Computed values

GaAlP2 [#115], neutral point defect Ga(i), 32-atom simulation cell by DFT-PBE -> maximum host-atom displacement 0.114 Å
WMoO6 [P4cc] by DFT-PBEsol (remark: doubtful) -> CBM effective mass 0.24 m_e
BAlAsSb(11-20) surface [#160], 3.9 Å slab by DFT-PBEsol (remark: doubtful: it includes the strain energy of another functional's geometry) -> surface energy per unit area 0.7 J m⁻²
rock-salt zirconium(IV) carbide(110) surface, 6.6 Å slab by DFT (LDA) (remark: doubtful: it includes the strain energy of another functional's geometry) -> surface energy per unit area 3.5 J m⁻² [lab value: ZrC (Fm-3m): mean surface energy = 0.9 J/m²]
rock-salt lutetium monobismuthide(001) surface, 6.1 Å slab by MACE-MPA-0 (machine-learned potential) -> surface energy per unit area 0.4 J m⁻²
anatase (titanium(IV) oxide), (110) facet, 5.3 Å slab by DFT-PBEsol -> VBM depth below vacuum 7.3 eV [lab value: TiO2 (anatase, I41/amd): ionisation energy = 7.3 eV (valence band maximum relative to vacuum)]
YAuSn [#186], point defect Cd(Au), doped with 16.7% cadmium by DFT-PBEsol -> density of states N(E) averaged over approximately E_F ± 0.4 eV 0.309 states/eV per atom
FeCoNi [P3m1], (11-20) surface, 8.0 Å film by EAM (force field) -> surface energy per unit area 1.7 J m⁻²